1. barium antimonate (P$\bar{3}$1m): r2SCAN for the defects, against the other code's G0W0 band edges n-type doping limit below G0W0's conduction-band bottom -0.62 eV
2. Ca$_2$Y$_2$HfSi$_3$O$_{13}$ (P$\bar{1}$): r2SCAN+rVV10 for the defects, against the other code's G0W0 band edges n-type doping limit below G0W0's conduction-band bottom 3.00 eV